First-principles data

* phosphorene/SnSe2 heterobilayer: r2SCAN+rVV10 (remark: unreliable, as it has next to no gap) E_bind 16.2 meV Å⁻², vertical distance between the layers 3.43 Å, interface dipole Δ -0.107 eV
* Fddd Ag2SeO4(011)/Pa-3 PtP2(110) interface: r2SCAN+rVV10 work of separation 1.48 J/m^2, shortest film–substrate distance 2.30 Å, interface dipole Δ 0.115 eV
* In2Se3-oct on PtTeS: r2SCAN+rVV10 with HSE06 band edges (remark: this method failed a lab check: barrier for holes) valence band offset ΔE_v (positive if lower in In2Se3-oct) 0.482 eV
* monolayer BiOI on Au(111): r2SCAN+rVV10 unrelaxed W_sep 0.434 J/m^2, vertical distance between the monolayer and the surface 3.16 Å, WF of the contact 5.27 eV, vacuum level shift on adding the 2D layer -0.750 eV
* Fm-3m Ag(100)/P63/mmc Ti2AlC(0001) interface, coincidence cell 2: r2SCAN+rVV10 work of separation 3.23 J/m^2, shortest film–substrate distance 2.65 Å, Φ(Ag) − Φ(Ti2AlC) -0.508 eV
* Cm ScAl3N4(010) [wurtzite (11-20)]/R-3m Ba3V2O8(0001) interface: r2SCAN+rVV10 work of separation 0.903 J/m^2, shortest film–substrate distance 1.88 Å, interface dipole Δ 2.25 eV
* Mo0.25W0.75S2 on PtS2: r2SCAN+rVV10 E_bind 16.1 meV Å⁻², vertical distance between the layers 3.39 Å, interface dipole Δ -0.0189 eV
* P6/mmm YSi2(11-20)/Cmcm YGe3(001) interface: r2SCAN+rVV10 work of separation 1.49 J/m^2, shortest film–substrate distance 2.46 Å, Φ(YSi2) − Φ(YGe3) -0.287 eV